DFT results

Na2AgFeO3 in P21/c was studied in PBE+U, where its energy of formation equals -1.41 eV per atom.
Sr<sub>2</sub>CuCl<sub>4</sub>I<sub>2</sub> in No. 139 (at 1.5 GPa) was studied in PBE, where its volume equals 31.4 Å³ per atom.
Within PET-OMat-S (machine-learned potential), ordered RuGe<sub>0.5</sub>Si<sub>0.5</sub> in No. 4 is found to have a lowest optical phonon at the zone centre (negative if imaginary) of 123.5 cm⁻¹.
Within HSE06@PBE, KLa<sub>2</sub>TaO<sub>6</sub> in No. 14 is found to have a calculated band gap of 5.95 eV.
Within PBE, Ta2NbWO8 in Imm2 (+1.6% biaxial strain in the (001) plane) is found to have a calculated band gap of 0.00 eV.
Within LDA, a 2D form of ZnSnBr<sub>6</sub> is found to have an electron affinity of 5.28 eV.
Within HSE06, Sc<sub>3</sub>Al<sub>2</sub>InN<sub>6</sub> in No. 12 (on the lattice of Sc3Al2GaN6) is found to have a calculated band gap of 1.89 eV.
Ti<sub>3</sub>SiS<sub>8</sub> in No. 12 was studied in GFN1-xTB (tight binding), where its bulk modulus equals 67 GPa.